GAM gives Si_{Bi} in Bi2FeO6 (P42/mnm) (1 in every 8 substituted) a DOS within ~0.4 eV of EF of 0.176 states/eV per atom, a spin polarization near the Fermi level of -17.99 %, a total spin moment per cell of 16.27 μB and a highest spin magnetic moment among all atomic sites of 3.924 μB.
PBEsol predicts that neutral Sc_{Sb} in ordered Sc5Sb1.5As1.5 (P-62m) (32-atom simulation cell) has a DOS within ~0.4 eV of EF of 0.920 states/eV per atom.
r2SCAN predicts that Al4Y5La (P4/mmm) has a DOS within ~0.4 eV of EF of 0.640 states/eV per atom.
PBEsol gives Ni_{Ge} in WGe2 (I4/mmm) (25% Ni doping) a DOS within ~0.4 eV of EF of 0.849 states/eV per atom.
HSE06 predicts that a neutral As vacancy in MgRh6SiAs3 (P-6m2) (33-atom cell) has a DOS within ~0.4 eV of EF of 0.340 states/eV per atom.
r2SCAN+SOC gives Ta_{Zr} in SnZnAgZr (Pmmm) (1 in every 8 substituted) a DOS within ~0.4 eV of EF of 0.335 states/eV per atom.
r2SCAN predicts that GaCuTa4 (P4/mcc) has a DOS within ~0.4 eV of EF of 0.688 states/eV per atom.
AM05 predicts that HfAuCu4 (F-43m) has a DOS within ~0.4 eV of EF of 0.431 states/eV per atom.